DFT results

AM05 run on ZnPd₅As (P4/mmm, tetragonal) (remark: without LO-TO splitting) finished: highest optical phonon frequency at Γ = 251 cm⁻¹
SevenNet-l3i5 (machine-learned potential) run on Cu6TeSe6 (R-3m) (remark: without LO-TO splitting) finished: highest optical phonon frequency at Γ = 204 cm⁻¹
PET-OMat-S (machine-learned potential) run on Co₅Si (Cmmm, orthorhombic) (remark: without LO-TO splitting) finished: highest optical phonon frequency at Γ = 305 cm⁻¹
HSE06 hybrid DFT run on Mo2B3 (Imm2) (remark: without LO-TO splitting) finished: highest optical phonon frequency at Γ = 824 cm⁻¹
GGA-PBEsol run on RbTaSe2 (P-6m2) (remark: without LO-TO splitting) finished: highest optical phonon frequency at Γ = 263 cm⁻¹
r2SCAN meta-GGA run on Li₂MgGeTe₄ (I4̄, tetragonal), (001) plane strained biaxially by -1% (remark: without LO-TO splitting) finished: highest optical phonon frequency at Γ = 330 cm⁻¹
r²SCAN+D3(BJ) run on ordered PtS₀.₅Se₁.₂₅Te₀.₂₅ (P3m1, trigonal), (0001) plane strained biaxially by +1% (remark: without LO-TO splitting) finished: highest optical phonon frequency at Γ = 307 cm⁻¹
HSE06+D3(BJ) run on ordered W₀.₅Mo₀.₅S₂ (P6̄m2, hexagonal) (remark: without LO-TO splitting) finished: highest optical phonon frequency at Γ = 503 cm⁻¹